First-principles data

r²SCAN+rVV10//rev-vdW-DF2 predicts that Ti(CH3CH(CH3)O)4 adsorbed on Si-terminated C54-TiSi2(111) precovered with 8.8 Si per nm² (1.82 nm² cell) (remark: the same calculation in rev-vdW-DF2 missed its lab check on clean surfaces; the search may have missed a lower arrangement of the layer) has an adsorbate binding energy (negative = attractive) of -1.89 eV. ωB97M-V/SMD//B3LYP-D4 with no outer waters gives the aqueous conversion of [RuF3(H2O)3]⁺ (octahedral, triplet) to [RuF3(H2O)4]⁺ (capped octahedral, singlet) (balanced by liquid water) (remark: not checked against measurements) a ΔG° at 25 °C of 84.4 kJ mol⁻¹. r²SCAN+rVV10//rev-vdW-DF2 gives Si2Cl6* dissociation to 2 SiCl3* on the Si termination of TaSi2(10-12) (remark: the same calculation in rev-vdW-DF2 missed its lab check; a lower path, on which other bonds change too, may exist; DFT didn't follow the whole path) a barrier height from the adsorbed reactant to the transition state of 0.92 eV and an energy of the activated complex relative to the reactant in the gas phase of 0.37 eV. ωB97M-V//ωB97X-D3(BJ) gives the gas-phase dissociative ionization e⁻ + ZrCl2(OiPr) → ZrCl(OiPr)⁺ + Cl + 2 e⁻ (remark: not checked against measurements) a thermochemical onset at 0 K of 11.69 eV. HISS gives V_O defect in amorphous In-Zn oxide, In/Zn = 2/1 (168-atom sample no. 4, Fermi level at the conduction band minimum, against ½O2) (remark: a learned potential made the glass; not checked against measurements) a formation energy of the most favorable site in the +2 charge state of 2.20 eV and a formation energy of the most favorable site in the 0 charge state of 2.89 eV. ωB97X-D3(BJ) gives the transition state for the gas-phase ligand-exchange reaction IrCl3 + Zn(C2H5)2 → Ir(C2H5)Cl2 + Zn(C2H5)Cl (triplet path) a length of the developing zinc–chlorine bond of 3.70 angstrom and a forming-bond Zn-Cl Mayer BO of 0.07. CCSD(T)//PBE0-D3(BJ) gives the gas-phase reaction Hf(NMe2)4 → HfH(NMe2)3 + MeN=CH2 (remark: not checked against measurements) a ΔrH(298 K) of 188.8 kJ mol⁻¹. HSE06 + Boltzmann transport with a constant mean free path predicts that post-perovskite NaIrO3 (r2SCAN structure, axes a < c < b) (remark: the same calculation in r2SCAN missed its lab check; so anisotropic that a polycrystal's value can lie far from the mean; numerically unsure, as it hardly conducts in one direction) has a low-field ordinary Hall constant at 295 K for a field applied along the a direction (positive if hole-like) of -10.5 ×10⁻¹⁰ m³/C, a normal Hall coefficient at 295 K (low field along b, negative for n-type conduction) of -1.63 ×10⁻¹⁰ m³/C, an ordinary Hall resistivity per unit field ρ_H/B at 295 K for weak B along c (negative for electron-like conduction) of 0.720 ×10⁻¹⁰ m³/C and an ordinary Hall coefficient R_0 in the weak-field limit at 295 K, averaged over directions (negative for electron-like carriers) of -3.80 ×10⁻¹⁰ m³/C. transition-state theory on RPBE with r²SCAN+rVV10's prefactor gives a lone W adatom on an Ge-doped W(110) surface (1/4 of top-layer sites substituted) (remark: not checked against measurements; the added element's arrangement is assumed; the prefactor is assumed, and may be tenfold off) a single-path rate of place exchange between adatom and surface atom at 25 °C of 1.7e+09 s⁻¹, a single-path rate of place exchange between adatom and surface atom at 100 °C of 7.3e+09 s⁻¹, a single-path rate of place exchange between adatom and surface atom at 250 °C of 3.8e+10 s⁻¹ and a single-path rate of place exchange between adatom and surface atom at 400 °C of 9.4e+10 s⁻¹. r2SCAN meta-GGA gives a Pb-for-Si substitution in beta-Si3N4 (charge 0) a Bader effective charge of an individual N atom at a distance of 3.2 Å from the defect center of -2.31 e and a N Bader charge averaged over 2 atoms located 3.4 Å from the center of the defect of -2.31 e. RPBE//rev-vdW-DF2 gives the reaction Ti(N(CH3)2)2Cp(NH)* → Ti(N(CH3)2)Cp(NH)* + N(CH3)2* on N/Ti-terminated TiN(100) a barrier height from the adsorbed reactant to the transition state of 0.25 eV. r²SCAN + Boltzmann transport with a constant mean free path gives MnP-type PdSi (space group Pnma) (r2SCAN structure, axes b < a < c) (remark: this method missed its lab check; the bands' parts of the mean Hall coefficient nearly cancel, so unequal scattering could change even its sign) a low-field ordinary Hall constant at 295 K for a field applied along the a direction (positive if hole-like) of 0.648 ×10⁻¹⁰ m³/C, a normal Hall coefficient at 295 K (low field along b, negative for n-type conduction) of -3.72 ×10⁻¹⁰ m³/C, an ordinary Hall resistivity per unit field ρ_H/B at 295 K for weak B along c (negative for electron-like conduction) of 0.159 ×10⁻¹⁰ m³/C and an ordinary Hall coefficient R_0 in the weak-field limit at 295 K, averaged over directions (negative for electron-like carriers) of -0.971 ×10⁻¹⁰ m³/C. r2SCAN meta-GGA gives a single N-for-O substitution in an amorphous InGaZnO4 model obtained by cooling at 270 K ps⁻¹ (remark: a learned potential made the glass; not checked against measurements, and a related check on crystals missed) a std. dev. of the charge-state transition level ε(+1/-1) over sites of 0.29 eV and an RMS deviation of E(+1/-1) − E_V from its site average of 0.28 eV. ωB97X-D3(BJ) gives gaseous HfCl3(NEtMe) (name: trichloro(ethylmethylamido)hafnium) a zero-point energy correction of 3.117 eV. r²SCAN on r²SCAN+rVV10 geometries predicts that a surface O atom (bonded to H and Al, and to Si of the adsorbate; 0.3 Å below the adsorbate-free surface's top heavy atom) beside intact adsorbed SiH2 on a-Al2O3 (7.2 OH/nm²) (coverage 0.90 per nm²) (remark: one small patch, and a learned potential made the glass; the surface is metastable, as it has a lower form; at best metastable, as a reacted form is lower; a bond of the surface opens) has an initial-state Bader charge of O (no core hole) of -1.50 e and an O Bader charge (core-hole state, incl. hole charge) of -1.05 e. HSE06-D3//r²SCAN+rVV10 gives XeF2 adsorbed on a free monolayer of h-BN (coverage 0.74 per nm², reacted: split into Xe (unbound) and 2 × F (on B), 2 Xe-F bonds opened) (remark: not checked against measurements; other products may be lower) a reaction energy for chemisorption from the gas, with reaction at the surface (negative = exothermic) of 0.07 eV.